GGA-PBEsol run on wolframite InTaO4 (P2/c) (remark: doubtful: a reported test of magnetic order or of stability may not show what is said of it) finished: mean interatomic distance between indium and its 8 nearest neighbouring atoms = 2.438 angstrom